First-principles data

Q: What does r²SCAN with spin–orbit coupling give for CH₅NaO₆P₂ (P2₁/c)?
A: The VB spin splitting is 0.00 meV, the coefficient α of the SOC-induced valence-band spin splitting is 0.00 eV Å, the energy separation of the spin-split conduction bands is 0.00 meV and the linear spin-splitting coefficient of the conduction band is 0.00 eV Å.

Q: What does r²SCAN give for Ag2Au6In (C2/m)?
A: The D(E_F) is 0.27 per eV per atom.

Q: What does r²SCAN give for Mg4Ag2Au3 (C2/m)?
A: The elastic modulus c44 is 21.0 GPa, the elastic modulus c55 is 22.8 GPa, the elastic modulus c66 is 42.0 GPa, the elastic modulus c15 is 30.0 GPa, the elastic modulus c25 is -24.3 GPa and the elastic modulus c35 is -1.4 GPa.

Q: What does r²SCAN+U give for V(SO₄)F (P-1)?
A: The elastic modulus c44 is 61.4 GPa, the elastic modulus c55 is 47.8 GPa, the elastic modulus c66 is 18.5 GPa, the elastic modulus c14 is 12.5 GPa, the elastic modulus c15 is 2.1 GPa and the elastic modulus c16 is 6.3 GPa.

Q: What does r²SCAN+rVV10 give for Ca4Ni3Bi8 (P-4m2)?
A: The Bader partial charge averaged over Ca sites is 1.37 e, the Bader partial charge averaged over Ni sites is -0.40 e and the Bader partial charge averaged over Bi sites is -0.54 e.

Q: What does r²SCAN+U+rVV10 give for Sr₂MnSnCl₈ (P2/m)?
A: The magnitude of C_Q(Mn) is 8.42 MHz, the highest pure quadrupole resonance frequency of manganese is 2.46 MHz, the EFG V_zz (Sn) is 4.64 ×10²¹ V/m² and the tin electric field gradient (EFG) asymmetry parameter is 0.12.

Task: estimate the GW (G0W0 from r²SCAN) result for α-Pb₃V₂O₈.
Answer: calculated smallest direct band-gap energy E_g,dir 4.60 eV, QP weight at the VBM 0.76, CBM quasiparticle weight Z 0.74, calculated band-gap energy (incl. SOC) 4.43 eV and calculated minimum direct band gap with spin-orbit coupling 4.49 eV

Task: estimate the r²SCAN result for CaMnPd₆ (P4/mmm).
Answer: Bader partial charge averaged over Ca sites 1.33 e, Bader partial charge averaged over Mn sites 0.99 e and Bader partial charge averaged over Pd sites -0.39 e